Simulation summary

AsGa, substitutional Mn impurity at the Ga site / DD-RSH-CAM / d_NN(Mn–As) at q = 0: 2.51 Å / distance of the Mn atom from the lattice site, charge 0: 0.06 Å / d_NN(Mn–As) at q = -1: 2.51 Å / distance of the Mn atom from the lattice site, charge -1: 0.06 Å
reaction Pt(Cp)* → Pt* + (Cp)* on Si-terminated PtSi(011) (axes b < a < c) / rev-vdW-DF2 (remark: the saddle has no imaginary mode on a rigid slab) / d_TS(Pt-C), breaking bond: 3.23 Å / net Bader charge on the adsorbate in the activated complex: -1.42 e / zero-point energy correction to the forward activation energy: -0.01 eV
first transition state in the aqueous oxidation of the Si-Si bond of Si(SiH3)2(OH)-SiH3 (a cluster model of silicon) by H2O2, 6 further explicit waters, etchant at 1 mol/L, multistep oxidation; at this point: Si-O forms and 2 H transfers / ωB97M-V/SMD//B3LYP-D4 / Wiberg bond order between the central Si and the leaving Si: 0.96 / partial charge on the central Si from IAO population analysis: 0.52 e / leaving Si atom charge (IAO): 0.37 e / WBI(Si–O, forming): 0.10
MgF2 (110), reaction Mg* + 2 F* + 2 SiCl4(g) → Mg vacancy + MgCl2(g) + 2 SiFCl3(g) at a top Mg atom (originally bonded to 5 F), 1.58 nm² cell / r²SCAN+rVV10 (remark: this method missed its lab check on which materials etch) / overall ΔE per removed atom: 4.71 eV
anatase TiO2 (space group I41/amd), Cr on Ti's site / DD-RSH-CAM (remark: less sure for a partly filled d or f shell; a charge may not be stable; this method missed its lab check) / (+/0) defect level above the top of the valence band: 1.46 eV / (+/0) defect level below the bottom of the conduction band: 3.20 eV / (0/−) defect level above the top of the valence band: 1.63 eV / (0/−) defect level below the bottom of the conduction band: 3.03 eV
gaseous Te(NH2), name: amidotellurium / B2GP-PLYP-D3(BJ)//ωB97X-D3(BJ) (remark: not checked against measurements) / IE_v: 8.13 eV / vertical electron affinity: 1.13 eV / electron affinity E(optimized neutral) − E(optimized anion): 1.51 eV / E(neutral) − E(anion) at the anion's equilibrium geometry: 1.61 eV
process e⁻ + Zr(NCO)4 → Zr(NCO)3⁻ + NCO (DEA, gas phase) / PBE0-D3(BJ)//ωB97X-D3(BJ) (remark: not checked against measurements; a ground state's spin is unsure) / 0 K thermochemical threshold energy: 3.71 eV
TiN(111), with a full layer of O in the places of the next N, and H on one O in three versus amorphous SiO2 with 4.1 OH per nm², initial uptake of (ethylcyclopentadienyl)(pyrrolyl)ruthenium with no inhibitor, precursor at 10 Pa / transition-state theory on optB88-vdW//r²SCAN+rVV10 (no better than guessing on published processes) (remark: r2SCAN+rVV10 missed its lab check on sticking probabilities; first steps on ideal surfaces, not a film's selectivity; one patch of a glass that a learned potential made; the slab has a lower form; this approach missed its lab check on selectivity; uptake on SiO2 is rough; uptake on oxidised TiN may be too high) / log10 of the uptake rate on oxidised TiN over that on SiO2 at 350 °C: -3.5
gaseous La(SiH3)3, name: tris(silyl)lanthanum / ωB97M-V//ωB97X-D3(BJ) / E(cation//rearranged cation) − E(cation//neutral): -2.51 eV / anion energy change on optimisation from the neutral molecule's geometry: -0.20 eV
4H-SiC (P63mc) with P on 2.78% of the C sites (1.3×10²¹ cm⁻³), periodic array of neutral dopants, site beside 4 Si (hexagonal), at the undoped r2SCAN lattice, site symmetry 3m, no spin-orbit coupling / r²SCAN (remark: the same calculation in HSE06 missed its lab check; another form is close in energy, and other methods may prefer it) / computed Δ(E_C − E_V) on doping for the host-like band edges: -0.135 eV
a-In-Ga-O (cation ratio In:Ga = 1:5), Ga atom (bonded to 4 O; 3.71 Å from the defect) at an O vacancy holding one H (charge +1; as H on metal; the missing O was bonded to 1 In and 2 Ga; nearest metals Ga at 1.8 Å, In at 2.2 Å, Ga at 2.3 Å, Ga at 3.4 Å and Ga at 3.7 Å) / HSE06 on r²SCAN geometries (remark: such values missed their lab check; a learned potential made the glass) / ⁷¹Ga quadrupole coupling C_Q (eQV_zz/h): 24.0 MHz
rock salt AlN with Sc on 33.3% of the cation sites, stress-free, one quasi-random Al32Sc16N48 cell / r²SCAN (remark: the same calculation in r2SCAN+rVV10 missed its lab check) / relative energy (wurtzite phase = 0): 147.4 meV per formula unit
borophosphosilicate glass with a 3:2:14 molar ratio of boron to phosphorus to silicon (model composition Si28B6P4O75), one H2 molecule, at one cell's bottleneck, in a ring of 5 Si, 3 B, 2 P and 10 O atoms, centred 1.93 Å from the nearest atom of the undisturbed glass, closest contact H to O 2.23 Å / rev-vdW-DF2 on r²SCAN+rVV10 geometries (remark: not checked against measurements; the glass is a bond-switching model) / percolation barrier for permeation through the glass, measured from the free gas: 0.47 eV / percolation barrier for diffusion through the glass, measured from the deepest site: 0.63 eV
the gas-phase reaction Ru(EtCp)2 + C6H5OH → Ru(OC6H5)(EtCp) + EtCpH, second reactant: a molecular model of a phenolic hydroxyl; surface modeled: an oxidised carbon mask, or a resist; EtCpH: 1-ethylcyclopentadiene / ωB97X-D3(BJ) / R_Ru–C (reacting bond in reactant 1): 2.16 Å / Mayer bond order of the reacting Ru-C bond in the first reactant: 2.42 / Hirshfeld charge of Ru in the first reactant: 0.30 e / second reactant's reacting H–O bond length: 0.96 Å / Mayer bond order (MBO) of the reactive H–O bond in the second reactant: 0.96
gas-phase dissociative ionization e⁻ + AuMe(PMe3) → AuMe⁺ + PMe3 + 2 e⁻ / B2GP-PLYP-D3(BJ)//ωB97X-D3(BJ) (remark: not checked against measurements) / 0 K thermochemical threshold energy: 11.57 eV
the gas-phase dissociation SiMe2F(NHSiMe3) → SiMe2F + NHSiMe3 / PBE0-D3(BJ)//ωB97X-D3(BJ) (remark: not checked against measurements) / BDE(0 K): 4.95 eV